RPBE on r2SCAN geometries run on W (Im-3m, cubic), Y substituting for W at the (112) coherent twin boundary (remark: not checked against measurements; the reference site may not be converged) finished: ΔE_seg (site adjacent to the fault plane, nearest position, negative = segregation favored) = -0.224 eV, minimum segregation energy among sites near the fault, negative if attractive = -0.258 eV
HSE06 on r2SCAN geometries (VASP) run on Ge (Fd-3m, cubic), Si_Ge at the ESF on the (111) plane, q = 0 (remark: not checked against measurements) finished: ΔE_seg (site adjacent to the fault plane, nearest position, negative = segregation favored) = -0.008 eV
HSE06 on r2SCAN geometries (VASP) run on indium arsenide InAs (F-43m, cubic), Zr_In at the ISF on the (111) plane, q = +1 (remark: not checked against measurements; uncertain by about 0.005 eV from the potential step across the fault) finished: dopant segregation energy at the site closest to the fault plane, taken from the side of the polar fault with the lower dopant energy, negative values meaning segregation is favored = -0.087 eV
RPBE on r2SCAN geometries run on Zr (P63/mmc, hexagonal), Zr monovacancy at an I₂-type intrinsic stacking fault on the (0001) plane (remark: not checked against measurements) finished: ΔE_seg (site adjacent to the fault plane, nearest position, negative = segregation favored) = 0.037 eV, minimum segregation energy among sites near the fault, negative if attractive = -0.057 eV
rev-vdW-DF2 run on Hf in place of one Ni atom 0.7 Å below the Si-terminated NiSi2(111) surface (remark: this method missed its lab check on pure metals; reference state: a whole plane shifted sideways, so it may depend on the slab's size; reference state: metastable, as a structure with a displaced host atom lies lower) finished: solute segregation energy (zero at the corresponding site 3.8 Å deep, negative where this site is more stable) = -1.37 eV
PBEsol on rescaled r2SCAN geometries (VASP) run on SiC (P63mc, hexagonal), N substituting for C at the (0001) single Shockley-type stacking fault, (3,1) in Zhdanov notation,, 4H, Zhdanov sequence towards the Si face, q = +1 (remark: not checked against measurements; uncertain by about 0.005 eV from the potential step across the fault) finished: segregation energy (on the site nearest the fault plane, negative if bound, from the bulk's hexagonal site, from the side of the polar fault on which the guest's energy is lower) = 0.111 eV, segregation energy (on the lowest site near the fault, negative if bound, from the bulk's hexagonal site, from the side of the polar fault on which the guest's energy is lower) = 0.001 eV
RPBE on r2SCAN geometries run on Ru (P63/mmc), S on Ru's site at the top of the slip by 1/3[1-100] on (0001) (remark: not checked against measurements; the reference site may not be converged; a lower structure may be missing) finished: ΔE_seg (site adjacent to the fault plane, nearest position, negative = segregation favored) = -0.801 eV
PBEsol on r2SCAN geometries run on indium nitride InN (P63mc, hexagonal), Si_N at the (0001) I1 stacking fault, q = -1 (remark: not checked against measurements) finished: dopant segregation energy at the site closest to the fault plane, taken from the side of the polar fault with the lower dopant energy, negative values meaning segregation is favored = -0.071 eV